DFT results

* In₈Ba₄Ge₁₅ [R3], temperature: 300: r2SCAN+rVV10 lattice thermal conductivity along c at 300 K by the Boltzmann equation in r2SCAN 0.38 W/(m K)
* Pb₈BaRb₆O₁₂ [R3], temperature: 300: r²SCAN lattice thermal conductivity along c at 300 K by the Boltzmann equation in r2SCAN 0.78 W/(m K)
* BeAl2SiAs4 [I-4], temperature: 300: r²SCAN lattice thermal conductivity along c at 300 K by the Boltzmann equation in r2SCAN 75.60 W/(m K)
* Be₇ZnO₈ [P4̄m2], temperature: 300: r²SCAN lattice thermal conductivity along c at 300 K by the Boltzmann equation in r2SCAN 18.89 W/(m K)